Within r2SCAN on r2SCAN+rVV10 geometries, a C atom (in a molecule with no bond to the surface; bonded to 2 F and C; one of 2 alike) of intact adsorbed hexafluorobutadiene on amorphous SiO2 with 4.1 OH per nm² (coverage 0.69 per nm²) (remark: one small patch, and a learned potential made the glass; the surface is metastable, as it has a lower form) is found to have an initial-state Bader charge of C (no core hole) of 1.29 e, a final-state Bader charge of C, including the core-hole charge of 0.30 e, a Bader electrons gained by the adsorbate upon core-hole creation (overestimates the charge transfer) of 0.06 and a range (max − min) of C 1s shifts over like atoms in the initial-state approximation of 0.09 eV.
Within r2SCAN on r2SCAN+rVV10 geometries, a C atom (bonded to 3 H and C; one of 2 alike) of intact adsorbed tricarbonyl(2,3-dimethylbutadiene)ruthenium on Ru(0001) with a quarter monolayer of atomic oxygen adsorbed at hcp hollows in a (2×2) arrangement (surface concentration Γ = 0.99 nm⁻²) (remark: at best metastable, as a reacted form is lower; the hole is probably overscreened in this small cell) is found to have a final-state Bader charge of C, including the core-hole charge of -1.12 e and a Bader electrons gained by the adsorbate upon core-hole creation (overestimates the charge transfer) of 0.72.